## lanthanum ruthenium germanide La5RuGe2 (Pbam)
r²SCAN results
average volume of lanthanum atoms by Bader partitioning: 25.7 Å³
average volume of ruthenium atoms by Bader partitioning: 31.8 Å³
average volume of germanium atoms by Bader partitioning: 35.3 Å³

## La3CuAl4 intermetallic (Pmmn)
r²SCAN results
average volume of lanthanum atoms by Bader partitioning: 26.0 Å³
average volume of copper atoms by Bader partitioning: 22.8 Å³
average volume of aluminum atoms by Bader partitioning: 24.6 Å³